formula & space group & case & functional & remark & computed VBM–CBM gap [eV] & expt. \\
\hline
wolframite-type NbFeO₄ & - & ε_biax = -1% in the (001) plane & HSE06 hybrid DFT & - & 3.1 & unstrained NbFeO4 (monoclinic, P2/c): optical gap 2.04 eV (powder, diffuse reflectance) \\
Ga₃Se₂S & P3m1 & - & DD-RSH-CAM & - & 2.2 & - \\
Al₂Ga₅As₅Sb₂ & R3m & - & HSE06 hybrid DFT & - & 0.4 & - \\
Ag₅Ge & Amm2 & constrained to the Ag₅Si lattice & rMS-RPBEl & - & 0.0 & - \\
CoSc₂Mg₂ & I4/mmm & under an applied pressure of 4 GPa & PBEsol+SOC & - & 0.0 & - \\
TaLu₂YO₇ & Cmcm & ε_biax = +0.75% in the (001) plane & HSE06 hybrid DFT & - & 5.0 & - \\
TiSnBa₂O₆ & Fm3̄m & - & DFT-LDA & - & 2.9 & - \\
AlLaSe₂ & Cm & under an applied pressure of 3 GPa & r2SCAN0 & doubtful & 1.6 & - \\
Co2Au3In2Bi & Pmm2 & at 4 GPa & PBEsol+DMFT & - & 0.0 & - \\
HfMgN₂ & P3m1 & ε_biax = -0.5% in the (112̄0) plane & r2SCANh & - & 3.5 & - \\
C3H3BrN2O3 & P21/m & +1% biaxial strain in the (001) plane & r2SCAN+D3(BJ) & - & 3.4 & - \\
GaIn₂La₆Ge & F222 & - & HSE06 hybrid DFT & - & 0.0 & - \\
Rb2KAg3Sb2 & R-3m & -1% biaxial strain in the (10-10) plane & HLE16 & - & 2.2 & - \\
CH₄N₂Se & Pmc2₁ & - & r2SCAN meta-GGA & - & 3.3 & - \\
CoZnKH₆ & P312 & constrained to the RbZnCoH₆ lattice & HSE06 hybrid DFT & - & 3.1 & - \\
K2CuAuBr6 & I4/mmm & on the lattice of K2CuAuCl6 & r2SCAN meta-GGA & - & 0.0 & - \\